bare Ag(111), surface Ag atom (bonded to 9 Ag, and to Mo of the adsorbate; 0.1 Å below the adsorbate-free surface's top heavy atom) beside the adsorbed product of the step MoO2Cl2 → MoO2Cl* + Cl*, coverage 0.87 per nm² / RPBE ΔSCF on r²SCAN+rVV10 geometries (remark: its lab check passed, but had no case like this; the product may have lower forms) / Ag 3d5/2 BE (vs. E$_F$, one-point calibration to experiment) 368.37 eV / binding energy offset of the silver 3d5/2 photoemission peak from the substrate's own peak 0.06 eV